crystal; space group; system; theory; remark; result
hydroxylated m-HfO₂(1̄11) termination (per nm²: 2.3 terminal OH, 2.3 μ-OH, 2.3 H₂O); -; Mo atom (bonded to 6 C) of intact adsorbed Mo(CO)6, coverage 0.76 per nm²; r²SCAN on r²SCAN+rVV10 geometries; -; "Bader charge of Mo (ground state) 1.40 e; Bader charge of Mo (with the core hole, counting its charge) 1.12 e; adsorbate's gain of Bader electrons with the core hole (which overstates the charge transfer) 0.06"
clean In₀.₅Ga₀.₅As(110); -; Mo atom (bonded to 2 O and 2 Cl, and to As of the surface) of intact adsorbed MoO2Cl2, coverage 0.69 per nm²; r²SCAN on r²SCAN+rVV10 geometries; "the alloy is an ordered stand-in; less sure, as electrons probably drifted into a level that the hole pulls down"; "Bader charge of Mo (with the core hole, counting its charge) 1.87 e; adsorbate's gain of Bader electrons with the core hole (which overstates the charge transfer) 0.84"
bare Mo(110); -; "surface Mo atom (bonded to 10 Mo, and to 2 Cl and W of the adsorbate; 0.2 Å above the adsorbate-free surface's top heavy atom) beside reacted WCl6 (split into Cl2W (on Mo) and 4 × Cl (on Mo)), coverage 0.89 per nm²"; r²SCAN on r²SCAN+rVV10 geometries; other products may be lower; "Bader charge of Mo (ground state) 0.30 e; Bader charge of Mo (with the core hole, counting its charge) -0.13 e"
hydroxylated β-Ga2O3(010), with 5.8 terminal OH and 5.8 bridging OH per nm²; -; Mo atom (bonded to 6 F, and to O of the surface) of intact adsorbed MoF6, coverage 0.73 per nm²; r²SCAN on r²SCAN+rVV10 geometries; "at best metastable, as a reacted form is lower; a bond of the surface opens"; Bader charge of Mo (ground state) 3.08 e
bare anatase TiO2(101); -; Mo atom (bonded to O and 4 Cl, and to O of the surface) of intact adsorbed MoOCl4, coverage 0.86 per nm²; r²SCAN on r²SCAN+rVV10 geometries; "partly dissociated, with a bond stretched by over 18%; at best metastable, as a reacted form is lower"; Bader charge of Mo (ground state) 2.48 e
HfC; Fm-3m; Mo migration by the interstitial mechanism; r2SCAN; -; "Bader charge of Mo (at the transition state) 0.81 e; magnetic moment of Mo (at the transition state) 0 μB; relaxation volume (at the transition state) 26.9 Å³; shortest Mo-C distance (at the transition state) 1.94 Å; shortest Mo-Hf distance (at the transition state) 2.24 Å"
2H-MoS₂; -; Se_S-V_S, 2H polytype, at the measured lattice, charge 0; r2SCAN; -; "Bader charge of Mo (one atom 3.6 Å from the defect's centre) 1.08 e; Bader charge of Mo (one atom 3.7 Å from the defect's centre) 1.19 e; Bader charge of S (mean over 2 atoms 4.1 Å from the defect's centre) -0.64 e; Bader charge of S (mean over 3 atoms 4.2 Å from the defect's centre) -0.62 e; Bader charge of S (one atom 4.6 Å from the defect's centre) -0.64 e; Bader charge of S (one atom 4.8 Å from the defect's centre) -0.63 e"
bare monoclinic-phase ZrO₂ (1̄11) substrate; -; Mo atom (bonded to O and 4 Cl, and to O of the surface) of intact adsorbed MoOCl4, coverage 0.75 per nm²; r²SCAN on r²SCAN+rVV10 geometries; "partly dissociated, with a bond stretched by over 18%; less sure, as electrons probably drifted into a level that the hole pulls down"; "Bader charge of Mo (with the core hole, counting its charge) 2.13 e; adsorbate's gain of Bader electrons with the core hole (which overstates the charge transfer) 0.50"
Nb₄N₃; I4/mmm; vacancy-mediated migration of Mo, on Nb's site, paired with a vacancy of Nb; r2SCAN; -; "Bader charge of Mo (in the lowest state) 0.85 e; magnetic moment of Mo (in the lowest state) 0 μB; relaxation volume (in the lowest state) -5.7 Å³; shortest Mo-N distance (in the lowest state) 2.13 Å"
(101) face of alpha-cristobalite SiO₂ carrying 4.9 hydroxyls per square nanometre as single silanols; -; "Mo atom (in C6H18MoN3; bonded to 3 N, and to O of the surface) of the adsorbed product of the step O-H* + Mo(NMe2)4 → O-Mo(NMe2)3* + HNMe2, coverage 0.61 per nm²"; r²SCAN on r²SCAN+rVV10 geometries; the product may have lower forms; "Bader charge of Mo (ground state) 1.88 e; Bader charge of Mo (with the core hole, counting its charge) 1.71 e; adsorbate's gain of Bader electrons with the core hole (which overstates the charge transfer) 0.21"
Pd₂Si; P6̄2m; Mo_Si defect, the lowest of the inequivalent sites; r2SCAN; -; "Bader charge of Mo 0.91 e; magnetic moment of Mo 0 μB; relaxation volume 7.1 Å³; shortest Mo-Pd distance 2.56 Å; shortest Mo-Si distance 2.61 Å"
OsAl; Pm-3m; Mo migration by the vacancy mechanism, on Al's site, paired with a vacancy of Al; r2SCAN; in the lowest pair an atom of Os has filled the Al vacancy and left its own site empty; "Bader charge of Mo (in the lowest state) 0.98 e; magnetic moment of Mo (in the lowest state) 0 μB; relaxation volume (in the lowest state) 1.5 Å³; shortest Mo-Os distance (in the lowest state) 2.57 Å; shortest Mo-Al distance (in the lowest state) 2.92 Å"